First-principles data

diamond cubic Si (Fd-3m, No. 227), Ga_Si–Fe_i complex, charge +1, spin 2, about Cs symmetry, nucleus: Fe with 1 Ga at 2.43 Å and 9 Si at 2.46 to 2.89 Å, part of the defect and with the most spin / HSE06 (remark: transition-metal guests' couplings missed their lab check; the orbital term is left out, and may be large) / isotropic ⁵⁷Fe hyperfine coupling a -12.7 MHz / axial ⁵⁷Fe hyperfine coupling b (A∥ = a + 2b) -3.33 MHz
isolated neutral As–Sr atom pair, lowest-lying state found, central collision (b = 0), energy in the centre-of-mass frame / scalar-relativistic ωB97M-V (remark: not checked against measurements) / distance of closest approach (at 1000 eV) 0.617 Å / distance of closest approach (at 3000 eV) 0.4337 Å
α-cristobalite SiO2(101) with 4.9 single silanols per nm², reaction Hf-O-H* + Zr(NMe2)4 → Hf-O-Zr(NMe2)3* + HNMe2 (next cycle's ligand exchange; following O-H* + HfCl4 → O-HfCl3* + HCl and then O-HfCl3* + H2O → O-HfCl2(OH)* + HCl and then O-HfCl2(OH)* + H2O → O-HfCl(OH)2* + HCl and then O-HfCl(OH)2* + H2O → O-Hf(OH)3* + HCl; the grafted Hf is bonded to one O and one OH of the surface), 1.63 nm² cell / ωB97M-V//r2SCAN+rVV10 (remark: r2SCAN+rVV10 missed its lab check on barriers) / activation barrier (from the adsorbed state) 0.32 eV / transition-state energy (relative to the separated reactants) -1.99 eV / reverse barrier (from the adsorbed products) 1.08 eV / overall barrier (largest rise from any state to a later one, desorption included) 1.44 eV
ligand exchange reaction [Co(H2O)6]³⁺ + H2PO4⁻ → [Co(H2PO4)(H2O)5]²⁺ + H2O in water, ligand, in any protonation state: phosphate / ωB97M-V/SMD//B3LYP-D4 with 12 explicit outer waters (remark: this method missed its lab check; the method's mean absolute error on like measurements is 1.8 log units; a structure keeps a stray imaginary mode) / log10 of the binding constant at 25 °C 3.1 / standard Gibbs energy of reaction at 25 °C -17.7 kJ/mol
hydroxylated anatase TiO2(001) with 4.7 × 10¹⁴ terminal OH cm⁻² and 1.6 × 10¹⁴ adsorbed HF cm⁻², simulation cell with a 1.28 nm² cross-section parallel to the surface / r2SCAN+rVV10 (remark: a rebuilt layer, which a real surface needn't reach; from a provisional projection) / mean H-O ICOHP (added H bonded to 1 O) -9.33 eV / mean H-O bond order ICOBI (added H bonded to 1 O) 0.78
amorphous In-Ga-Zn oxide (In:Ga:Zn = 1:3:2), In atom (with a share of the trapped electrons; neighbours O at 2.25, 2.30, 2.35, 2.56 and 2.64 Å; nearest metal Zn at 2.84 Å; 3.27 Å from the defect) at interstitial H (charge -1; as a hydroxyl; nearest metals Ga at 2.3 Å, Zn at 2.6 Å, Ga at 2.7 Å, Zn at 2.9 Å and Zn at 3.3 Å) / LAK on r2SCAN geometries (remark: such values missed their lab check, which had only other elements; a learned potential made the glass; metals trap two of the electrons, and in HSE06 such forms are almost never as stable as charge +1) / quadrupole coupling C_Q of ¹¹⁵In -229 MHz / field-gradient asymmetry η 0.39
SiH3SiHSiH3 on Si-terminated tetragonal MoSi2(112) in the presence of preadsorbed oxygen (12.1 × 10¹⁴ atoms/cm²), 1.24 nm² of surface per periodic cell / optB88-vdW//rev-vdW-DF2 (remark: the same calculation in rev-vdW-DF2 missed its lab check on clean surfaces; the surface itself rearranges; the layer has a lower arrangement that the search missed; may include a further rebuilding of the surface) / formation energy (against SiH4(g) and H2(g)) -0.74 eV / change in adsorption energy from the clean surface (positive if weaker) 0.38 eV
NiSi2 (Fm-3m, No. 225), free-standing (111) slab, 0.62 nm thick,, 6 atomic layers, Si termination top and bottom, bulk-truncated d12(Si–Ni) = 0.78 Å, ordered O adatoms (8 nm⁻²) on the top face only / r²SCAN (remark: not checked against measurements) / adsorption energy per O atom (against ½ O2, negative if bound, without zero-point energy) -2.44 eV
free-standing SnO2 in the rutile structure (P42/mnm, (110) slab, thickness = 4 cation layers), under -2% biaxial strain, clean surfaces / r2SCAN+rVV10 (remark: not checked against measurements) / mean bond length in cation layer 1 (counted from the surface, mean of both faces) 2.034 Å / mean bond length in cation layer 2 (counted from the surface, mean of both faces) 2.043 Å
amorphous In-Ga-Zn oxide (In:Ga:Zn = 3:1:2), O atom (neighbours Zn at 1.97 Å (which has 3 O), Zn at 2.00 Å (4 O), Zn at 2.09 Å (4 O), In at 2.10 Å (5 O); 2.43 Å from the defect) at an O vacancy (charge 0; the missing O was bonded to 2 In and 2 Zn; nearest metals Zn at 1.7 Å, In at 2.0 Å, Zn at 2.3 Å, In at 2.5 Å and In at 3.2 Å) / r2SCAN ΔSCF (remark: not checked against measurements; a learned potential made the glass; it may ionize in a larger cell) / core-level O 1s binding-energy shift (relative to its element's mean in the defect-free film) 0.30 eV
amorphous InGaZnO4, O atom (bonded to 1 Ga and 2 Zn; 3.63 Å from the defect) at interstitial H (charge +1; as a hydroxyl; nearest metals Zn at 2.4 Å, Zn at 2.5 Å, Zn at 2.6 Å, In at 2.7 Å and Zn at 2.9 Å) / LAK on r2SCAN geometries (remark: such values missed their lab check; a learned potential made the glass; includes a lasting rearrangement of the glass) / quadrupole coupling C_Q of ¹⁷O 3.61 MHz
monoclinic (P21/c) HfO2 with Ce on 6.25% of the cation sites, with the dopants filling adjacent cation planes in turn, normal to the polar phase's b axis, stress-free, Hf30Ce2O64 cell / HSE06 (remark: not checked against measurements) / shortest edge of the pseudocubic cell 5.156 Å / middle edge of the pseudocubic cell 5.192 Å / longest edge of the pseudocubic cell 5.327 Å
(01-12) face of α-AlF3 after addition of one AlF3 formula unit, reaction Al(HCOO)2* + F* → AlF(HCOO)2(g) at the added Al atom (originally bonded to 5 F), simulation cell with a 1.92 nm² cross-section parallel to the surface / rev-vdW-DF2//r2SCAN+rVV10 (remark: not checked against measurements) / desorption energy of the etch product 3.76 eV
amorphous SiOCN network in which 11% of the atoms are hydrogen (simulation cell Si40O40N18C10H14), one NH3 molecule, energetically preferred site in one glass model, centered 1.99 Å from the nearest atom of the unperturbed network, closest approach N–H at 1.87 Å, guest at rest / r2SCAN+rVV10 (remark: the glass is a bond-switching model) / harmonic wavenumber of the guest with the glass held still (7th highest mode) 430 cm-1 / harmonic wavenumber of the guest with the glass held still (8th highest mode) 400 cm-1 / harmonic wavenumber of the guest with the glass held still (9th highest mode) 210 cm-1 / harmonic wavenumber of the guest with the glass held still (10th highest mode) 200 cm-1 / harmonic wavenumber of the guest with the glass held still (11th highest mode) 140 cm-1 / harmonic wavenumber of the guest with the glass held still (12th highest mode) 130 cm-1
beta-Ga2O3, C_i, N↑ − N↓ equivalent to 0 μB at q = +2 and 1 μB at q = +1 / DD-r2SCAN (remark: one charge is never the lowest (negative U); from an extrapolated curve; such values missed their lab check) / relaxation energy (charge +1, from the geometry of charge +2) 1.50 eV / Huang Rhys factor (charge +1, from the geometry of charge +2) 31
wurtzite GaN (P63mc), Ag on Ga's site, net spin 1 μB at charge -1 and 0 μB at charge -2, in a metastable form at charge -1 / r²SCAN (remark: such values missed their lab check) / relaxation energy (charge -1, from the geometry of charge -2) 0.39 eV / Huang Rhys factor (charge -1, from the geometry of charge -2) 8.9 / effective phonon energy (charge -1, along the -1/-2 configuration coordinate) 34 meV / relaxation energy (charge -2, from the geometry of charge -1) 0.43 eV / Huang Rhys factor (charge -2, from the geometry of charge -1) 10 / effective phonon energy (charge -2, along the -1/-2 configuration coordinate) 34 meV
a-In–Ga–Zn–O with cation ratio In:Ga:Zn = 4:1:1, O atom (bonded to 2 In and 2 Zn; 2.63 Å from the defect) at an O vacancy holding two H (charge 0; as two H on metals; the missing O was bonded to 2 In, 1 Ga and 1 Zn; nearest metals Ga at 2.0 Å, In at 2.4 Å, Zn at 2.4 Å, In at 2.5 Å and In at 3.2 Å) / LAK on r2SCAN geometries (remark: such values missed their lab check; a learned potential made the glass) / quadrupole coupling C_Q of ¹⁷O 2.87 MHz
Al (Fm-3m), Mg on Al's site at the intrinsic stacking fault on (111) / PBEsol on rescaled r2SCAN geometries (VASP) (remark: not checked against measurements) / segregation energy (on the site nearest the fault plane, negative if bound) -0.022 eV
a free-standing (111) film of 4 cation layers cut from polar orthorhombic (Pca21) HfO2, polar axis c, with 4 H2O taken up on each face and 1 × (H⁺ taken off on the positive face and H⁺ added on the negative face) per 45 Å² cell / r2SCAN+rVV10 (remark: not checked against measurements; some molecules are loosely bound and turn easily; sensitive to the arrangement of H; the k-mesh can miss a band edge) / electron affinity (from the bulk band edge, polarization's positive face) 1.25 eV / electron affinity (from the bulk band edge, polarization's negative face) 0.31 eV
gaseous ZrBr3, name: zirconium tribromide / binary-encounter-Bethe (BEB) theory on Hartree-Fock orbitals with an ωB97M-V threshold (remark: not checked against measurements; Hartree-Fock's electronic state may differ from DFT's) / electron-impact ionization rate coefficient (Maxwellian electrons, kT = 2 eV) 5.4e-16 m³/s / electron-impact ionization rate coefficient (Maxwellian electrons, kT = 3 eV) 4.2e-15 m³/s / electron-impact ionization rate coefficient (Maxwellian electrons, kT = 5 eV) 2.6e-14 m³/s / electron-impact ionization rate coefficient (Maxwellian electrons, kT = 10 eV) 1.3e-13 m³/s
zirconium-alloyed rutile TiO2 containing 1 Zr in place of Ti per 8 formula units, (110) epilayer, in-plane biaxial strain 0%, space group C2/m, rutile prototype axes a ≤ b, monodomain, strain clamped, T = 0 K / GGA-PBEsol (remark: the same calculation in r2SCAN+rVV10 missed its lab check; for one orientation of the dopants; undoped rutile TiO2 comes out much too soft) / mean static permittivity 236 / static permittivity normal to the film 223 / static permittivity along a 195 / static permittivity along b 195 / static permittivity along c 318
a-In–Ga–Zn–O with cation ratio In:Ga:Zn = 2:1:2, O atom (bonded to 2 In and 1 Zn at 2.00 to 2.09 Å), sample 3, generated by quenching, no defect introduced / r2SCAN with semicore states (remark: such values missed their lab check; a learned potential made the glass) / quadrupole coupling C_Q of ¹⁷O 4.63 MHz
bare W(110), reaction SiH2I2 → SiH2I* + I* at a full inhibitor layer of (dimethylamino)trimethylsilane (bound by SiMe3(NMe2) → SiC5H14N* + ½ H2; 2.0 per nm²), less one molecule per cell,, 1.48 nm² cell / optB88-vdW//r2SCAN+rVV10 (remark: not checked against measurements; other bonds change too) / reaction energy (from the separated reactants to the adsorbed products) -5.07 eV
non-crystalline In2O3, In atom (bonded to 5 O; to 6 O without the defect; 2.14 Å from the defect) at an O vacancy (charge 0; the missing O was bonded to 4 In; nearest metals In at 1.6 Å, In at 2.1 Å, In at 2.1 Å and In at 2.7 Å) / HSE06 on r2SCAN geometries (remark: such values missed their lab check, which had only other elements; a learned potential made the glass; it may ionize in a larger cell) / quadrupole coupling C_Q of ¹¹⁵In 177 MHz
polar orthorhombic (Pca21) ZrO2 with Ca on 3.12% of the cation sites and Nb on 6.25% of the cation sites, stress-free, one quasi-random Zr29Nb2CaO64 cell / r2SCAN+rVV10 (remark: not checked against measurements) / mean optical permittivity 5.12
aqueous-phase scission of the aluminum–oxygen bond in Al(OH)F(H2O)-OAl(OH)2(H2O) (a molecular model for Al2O3) by HCl, 1 M pre-complexed etchant, +3 explicit H2O, new metal-ligand bond forms first / ωB97M-V/SMD//B3LYP-D4 (remark: this method missed its lab check; the change with temperature is unreliable; the metal has fewer neighbors than in many solids, so may react far more easily than its film; the metal may hold too few waters; ωB97M-V's barriers on metals are below measured ones; forms with a further bridge, which can be much lower, were left out) / Gibbs energy barrier at 80 °C (largest rise from the reactants or any minimum reached first) 74.7 kJ/mol / log10 of the Eyring rate per bond in s⁻¹ (80 °C, 1 mol/L of preassociated etchant) 1.8
reaction Ru(Cp)* + H* → Ru* + CpH* on Ru(10-15) / RPBE//rev-vdW-DF2 (remark: the saddle is only one stage's, and another may be higher; the barrier may be far too high, as the path may not begin at the reactant's lowest pose; DFT didn't follow the whole path) / activation barrier from the separately adsorbed reactants 1.61 eV
entrance-channel complex of the gas-phase MoBr4 + Al(CH3)2Cl → MoBr3Cl + Al(CH3)2Br exchange reaction, triplet spin state / r2SCAN-D4//ωB97X-D3(BJ) (remark: not checked against measurements) / enthalpy at 298 K relative to the separated reactants -26.6 kJ/mol
Cu2O(100) with a bridging OH density of 5.6 nm⁻², as a model of the native oxide on Cu, reaction Ti(NMe2)4 → Ti(NMe2)3* + NMe2* (with further changes of bonds; Ti(NMe2)4 = tetrakis(dimethylamido)titanium), cell footprint 1.43 nm² / r2SCAN+rVV10 (remark: this method missed its lab check on barriers) / activation barrier (from the adsorbed state) 0.58 eV / transition-state energy (relative to the separated reactants) -0.58 eV
N on O's site in amorphous In-Zn oxide (In:Zn = 5:1), at an O site originally bonded to Zn at 1.93 Å, In at 2.10 Å, In at 2.14 Å / r²SCAN (remark: a learned potential made the glass; not checked against measurements, and a related check on crystals missed; a single hole may be bound too weakly; one site in one model; in a larger cell the conduction band may take its electrons) / transition level below conduction band (0/-1) -0.27 eV / transition level above valence band (0/-1) 1.22 eV
amorphous In3GaZn2O8 with an amorphous Al2O3 overlayer, O atom (bonded to 1 Al at 1.90 Å and 2 In at 2.00 to 2.10 Å; 2.8 Å from the defect's centre; 0.6 Å into the amorphous In3GaZn2O8 from the interface) at an O vacancy with added F (charge +1; 2.6 Å into the amorphous In3GaZn2O8 from the interface) in a stack / HSE06 (remark: one small model of the interface) / intrinsic-atomic-orbital (IAO) charge of O (ground state) -0.84 e
perovskite CaZrO3, (001) film at -1% biaxial strain, space group P21/m, pseudocubic axes a ≤ b / r2SCAN+rVV10 (remark: this method missed its lab check; r2SCAN+rVV10 missed a lab check of how strain shifts anatase's soft mode) / soft-mode frequency along a 199 cm-1 / soft-mode frequency along b 96 cm-1 / soft-mode frequency along c 126 cm-1 / soft-mode share of the ionic permittivity along a 0.17 / soft-mode share of the ionic permittivity along b 0.43 / soft-mode share of the ionic permittivity along c 0.16